Compound; Symmetry; Case; Functional; Largest persistent d-electron local moment in the paramagnet [Bohr magnetons]; max. d-shell μ_inst [Bohr magnetons]
Zr2CoNiSb2; Fdd2; Pt at the Co position (Pt(Co)), substituted fraction x = 1/4; PBEsol+DMFT; 0.109; 1.363